Calculated properties

Task: estimate the r2SCANh result for Ba2BiInO6 [Fm-3m].
Answer: theoretical band gap 1.0 eV

Q: What does r2SCAN+rVV10 give for Hf₂Si₂SbTe [P4/nmm]?
A: The E_form is -0.7 eV atom⁻¹.